DFT results

Crystal  Symmetry  System  Theory  Remark  Result
CoTi  R3̄m, No. 166  -  DFT-PBE  -  density of states within about 0.2 eV of the Fermi level 1.007 states/eV per atom; mean Fermi velocity 3.785 10⁵ m/s
HfN₅Ti₂Zr₂  Immm, No. 71  -  DFT-PBE  -  density of states within about 0.2 eV of the Fermi level 0.376 states/eV per atom
MnNTi  I4̄m2, No. 119  -  DFT-PBE  -  density of states within about 0.2 eV of the Fermi level 0.574 states/eV per atom; spin polarisation near the Fermi level -13.69 %; largest spin moment on one atom 2.817 μB
MoPtSeTe₃  -  ultrathin sheet  rVV10  -  density of states within about 0.2 eV of the Fermi level 0.715 states/eV per atom
Heusler Co₂SnTi  Fm3̄m, No. 225  uniaxially strained by +2% along [110], zero transverse strain  DFT-PBEsol  doubtful  density of states within about 0.2 eV of the Fermi level 0.397 states/eV per atom; spin polarisation near the Fermi level 41.59 %
hexagonal diamond Sn  P6₃/mmc, No. 194  -  DFT-PBE  doubtful  density of states within about 0.2 eV of the Fermi level 0.041 states/eV per atom
Nb₄OP₂  P6̄m2, No. 187  -  DFT (LDA)  -  density of states within about 0.2 eV of the Fermi level 0.459 states/eV per atom
CCrNNb  R3m, No. 160  -  LDA (VWN)  doubtful  density of states within about 0.2 eV of the Fermi level 0.519 states/eV per atom; spin polarisation near the Fermi level 26.18 %
Hf₃S₂Se₂Te₂  -  ultrathin sheet, biaxial strain ε_∥ = +0.5%  DFT-PBEsol  doubtful  density of states within about 0.2 eV of the Fermi level 0.149 states/eV per atom
RuSi₂  Fm3̄m, No. 225  at the lattice parameters of NiSi₂  DFT-PBE  -  density of states within about 0.2 eV of the Fermi level 0.611 states/eV per atom; mean Fermi velocity 6.460 10⁵ m/s
Sr2TiNbO6  P4/mmm  -  LAK  -  density of states within about 0.2 eV of the Fermi level 0.203 states/eV per atom
L11 CuPt  -  under biaxial strain of +1% in the (0001) plane  DFT (LDA)  -  density of states within about 0.2 eV of the Fermi level 0.409 states/eV per atom; mean Fermi velocity 7.503 10⁵ m/s; mean in-plane stress, positive in tension 4.508 GPa
VZr2CN2  P3m1  on the lattice of HfZr2CN2  DFT-PBEsol  -  density of states within about 0.2 eV of the Fermi level 0.486 states/eV per atom
AlN₃W₂  Immm, No. 71  at a pressure of 8 GPa  DFT (LDA)  -  density of states within about 0.2 eV of the Fermi level 0.251 states/eV per atom
Li₂MgPb  Fm3̄m, No. 225  -  DFT-PBE  -  density of states within about 0.2 eV of the Fermi level 0.266 states/eV per atom; mean Fermi velocity 8.463 10⁵ m/s
As₂CaMn₂  P3̄m1, No. 164  under biaxial strain of -2% in the (0001) plane  DFT-PBE  doubtful  density of states within about 0.2 eV of the Fermi level 0.344 states/eV per atom
Al₄O₄SeTe  Cmmm, No. 65  -  LAK  -  density of states within about 0.2 eV of the Fermi level 0.122 states/eV per atom
AlMo₂W  Ama2, No. 40  -  LDA+SOC  -  density of states within about 0.2 eV of the Fermi level 0.454 states/eV per atom
CS₂Sn₂  I4/mmm, No. 139  -  DFT-r2SCAN  -  density of states within about 0.2 eV of the Fermi level 0.260 states/eV per atom
AlCuPt  P3m1, No. 156  -  DFT-PBEsol  -  density of states within about 0.2 eV of the Fermi level 0.454 states/eV per atom; mean Fermi velocity 6.851 10⁵ m/s; shear modulus (Hill average) 59.66 GPa; Young's modulus (Hill average) 160.3 GPa; elastic constant C11 239.1 GPa; elastic constant C12 127.1 GPa
GeSb₂Se₂Te₂  R3̄m, No. 166  -  r2SCAN+rVV10  doubtful  density of states within about 0.2 eV of the Fermi level 0.062 states/eV per atom
LaCrO2S  P4/mmm  on the lattice of LaTiO2S  DFT-PBE  -  density of states within about 0.2 eV of the Fermi level 0.467 states/eV per atom; spin polarisation near the Fermi level 90.48 %
AlCoMnSi  F4̄3m, No. 216  under uniaxial strain of +1.5% in the [111] direction  optB88-vdW  doubtful  density of states within about 0.2 eV of the Fermi level 0.686 states/eV per atom
InN  Fm3̄m, No. 225  at the lattice parameters of YN  DFT-r2SCAN  doubtful  density of states within about 0.2 eV of the Fermi level 0.030 states/eV per atom